First-principles data

GGA-PBEsol run on RuCoGa2 [P4/mmm] finished: V/N = 12.5 Å³/atom